With transition-state theory on HSE06-D3(BJ)//r2SCAN+rVV10, we obtain for the reaction SiMe3(NEt2) → SiMe3* + NEt2* (with one of the surface's OH pulled off it and onto the Si, so that the unit has no bond to the surface; SiMe3(NEt2) = (diethylamino)trimethylsilane) on OH-terminated amorphous HfO2 (6.7 OH nm⁻²) (in-plane cell area 1.19 nm², pressure of the gas 10 Pa) (remark: r2SCAN+rVV10 missed its lab check on sticking probabilities; a product has no bond to the surface, and might desorb; one patch of a glass that a learned potential made; the product can fall back, so it assumes a further step that takes 1 s; with estimated vibrations) a log10(r_net / s⁻¹) per site at 150 °C, competing reactions neglected of -10.4, a log10(r_net / s⁻¹) per site at 250 °C, competing reactions neglected of -10.9, a log10(r_net / s⁻¹) per site at 350 °C, competing reactions neglected of -11.9 and a log10(r_net / s⁻¹) per site at 450 °C, competing reactions neglected of -12.7.